Computed values

PBEsol gives orthorhombic Ba4Ag4ZnCoO4Se4 in Cmmm (remark: doubtful: the cell and its end members may not have kept one structure) an energy of mixing from Ba2Ag2CoO2Se2 and Ba2Ag2ZnO2Se2 in the I4/mmm structure of 12.11 meV/atom.

MACE-MPA-0 (machine-learned potential) gives zinc on the silver site in cubic CrAg3Se4 in P-43m (1 of 12 replaced) a substitution energy of -1.04 eV.

TM gives titanium on the yttrium site in cubic YB6 in Pm-3m (1 of 8 replaced) (remark: doubtful: it includes the strain energy of another functional's geometry) a substitution energy of 3.09 eV.

HSE12s gives the (0 0 1) monoclinic RbHgBr3 surface in C2/m (t_film = 10.2 Å) an ionization energy of 7.29 eV.

HSE06+D3 predicts that a 2D slab of orthorhombic ZrGeSSe3 in Cmc2_1 (2-layer-thick film) has a mean distance to the nearest neighbour of 2.396 Å, a height between the outermost atoms of 14.71 Å and a mean spacing of the layers of 7.700 Å.

r2SCAN predicts that Sc3Hf2Ti3N8 in C2/m has a density of 7.216 g/cm³, a mean distance to the nearest neighbour of 2.191 Å, a lattice constant a of 10.79 Å, a lattice constant b of 6.245 Å, a lattice constant c of 6.244 Å and a β of the conventional cell of 125.2 °.

r2SCAN gives RhCuZn6 in Pmm2 a density of states within about 0.4 eV of the Fermi level of 0.282 states/eV per atom.

PBEsol gives monoclinic La6As3BiSb2 in C2/m a formation energy of -1.31 eV/atom.

r2SCAN gives the (0 0 1) orthorhombic Ca3CrN3 surface in Cmcm (t_film = 5.0 Å) a surface energy of 0.86 J/m2.

r²SCAN+rVV10 gives trigonal CuZnTe2 in P3m1 a density of states within about 0.2 eV of the Fermi level of 0.478 states/eV per atom and a mean Fermi velocity of 4.772 10⁵ m/s.

LDA gives the (0 1 0) monoclinic Sc2Ge2Se5 surface in Cm (t_film = 8.2 Å) a theoretical band gap of 1.28 eV.

PBEsol gives monoclinic Ag5Al7 in Pm a density of states within about 0.4 eV of the Fermi level of 0.318 states/eV per atom.